[PET-OMAD-S (machine-learned potential)] CaCrO₄ (calcium chromate) [I4₁/amd], (110) face, 5.2 Å thin film: specific surface energy = 0.4 J m⁻²
[PET-OMAD-S (machine-learned potential)] Bi₂Pb₂Te₅ [Cm], (010) face, 12.7 Å thin film: specific surface energy = 0.1 J m⁻²
[PET-OMat-S (machine-learned potential)] CSi₃ [Pmn2₁], (100) face, 6.7 Å thin film: specific surface energy = 1.3 J m⁻²
[PBEsol] ZrTi2N3 [Immm], (010) surface, 8.7 Å film: specific surface energy = 1.5 J m⁻²